A neutral K vacancy in tetragonal scheelite KO4I (24-atom host supercell) was studied in PBE, where its M_tot per cell equals 1 Bohr magnetons and its maximum spin magnetic moment on a single atom equals 0.096 Bohr magnetons. A neutral Br interstitial in CsBr in I4/mmm (under -1.5% of biaxial strain in the (001) plane, 32-atom cell) was studied in PBE, where its M_tot per cell equals 1 Bohr magnetons and its maximum spin magnetic moment on a single atom equals 0.401 Bohr magnetons. Within BLYP, a neutral Ga vacancy (site 1 of 2) in defect chalcopyrite CdGa2Se4 in I-4 (35-atom cell) (remark: doubtful) is found to have a M_tot per cell of 0.999 Bohr magnetons. A neutral C interstitial in MoSi2-type FeAl2 in I4/mmm (27-atom cell) was studied in PBE (remark: doubtful: the moment doesn't fit the electron count, so bands are partly filled on this k-mesh), where its M_tot per cell equals 1.521 Bohr magnetons and its maximum spin magnetic moment on a single atom equals 0.622 Bohr magnetons.